{"compound": "tin niobium oxide (SnNb2O5)", "space_group": "P1", "method": "r2SCAN+rVV10", "formation energy [eV per atom]": -2.51}
{"compound": "CaHf(BH4)6", "space_group": "Fm-3", "method": "r2SCANh", "remark": "the crystal is unstable", "energy to give off H2 [eV per molecule]": -0.01}
{"compound": "TiTa5Mn6C2", "space_group": "I41md", "method": "r²SCAN", "net magnetic moment [μB per atom]": 0.38}
{"compound": "CuMgCdInSe4", "space_group": "I-4", "system": "(101) surface", "method": "r2SCAN+rVV10", "surface energy [J/m²]": 0.67}